Computed values

crystal  space group  theory  V/N [A^3/atom]
Ga₃AlN₄  R3m  r²SCAN+D3(BJ)-ATM  11